[DFT (PBEsol)] ZnAl2O4 spinel (Fd-3m), Ag substituting for Zn, 1 in 8: net spin moment of the cell = 1 μB, largest spin moment on one atom = 0.373 μB
[TM] SrBi₂O₆ (P3̄1m), point defect Ru_Bi, 1 of 6 replaced: net spin moment of the cell = 3.001 μB, largest spin moment on one atom = 1.790 μB
[DFT (LDA)] Hg4Zn2Se3Te3 (Pm), Sb substituting for Te (next to 4 Hg), 1 in 6 (remark: doubtful): net spin moment of the cell = 0.451 μB, largest spin moment on one atom = 0.066 μB
[WC] vacancy-ordered double perovskite Rb2HfCl6 (Fm-3m), neutral H interstitial, 36-atom cell: net spin moment of the cell = 0.995 μB, largest spin moment on one atom = 0.295 μB
[PBEsol+U] Mg25Mn2Se27 (R3m), far pair: net spin moment of the cell = 10.01 μB, largest spin moment on one atom = 4.556 μB
[DFT (PBEsol)] Rb₂LiAlF₆ (P3̄m1), point defect Si_Al, 1 of 6 replaced (remark: doubtful): net spin moment of the cell = 0.101 μB, largest spin moment on one atom = 0.002 μB
[DFT (PBEsol)] MgZrIrCo (F4̄3m), point defect Ni_Co, 1 of 8 replaced (remark: doubtful): net spin moment of the cell = 0.159 μB
[DFT (r2SCAN)] LiNbO3-type ZnTiO3 (R3c), Ta substituting for Zn, 1 in 8: net spin moment of the cell = 3 μB, largest spin moment on one atom = 0.476 μB